DFT results

Q: What does r2SCAN+U give for Mn2Ta2O7 (#12)?
A: The mean Bader atomic volume of manganese is 10.9 Å³, the mean Bader atomic volume of tantalum is 10.7 Å³ and the mean Bader atomic volume of oxygen is 16.3 Å³.

Task: estimate the r2SCAN meta-GGA result for TiIr5Ga4 (P4/mmm).
Answer: ħω_p 2.85 eV, √⟨v_F²⟩ 3.19 ×10⁵ m/s, electrical resistivity times electron MFP 21.4 ×10⁻¹⁶ Ω m², ωp,min 1.13 eV, Drude plasma energy (maximum over directions) 3.40 eV and product of resistivity and electron mean free path along the most favourable axis 15.0 ×10⁻¹⁶ Ω m²